First-principles data

formula  symmetry  system  method  remark  result
HgSeTe$_2$Zn$_2$  #44  [010] axis strained uniaxially by +1%  GGA-PBEsol  -  theoretical bandgap 0.17 eV
Ru$_3$Ti  #194  cell parameters taken from MoRu$_3$  GGA-PBEsol  without LO-TO splitting  top zone-centre optical mode 253 cm-1
Na$_3$O$_4$P  #121  -  SevenNet-0 (machine-learned potential)  -  cell volume per atom 14.0 A^3/atom
ZnTa2O6  P42/mnm  -3% uniaxial strain along [001]  r²SCAN  -  lowest optical phonon frequency at Γ (imaginary shown as negative) 27.00 cm-1; average high-frequency dielectric constant 5.061; orientationally averaged refractive index in the long-wavelength limit 2.250; n$_e$ − n$_o$ 0.061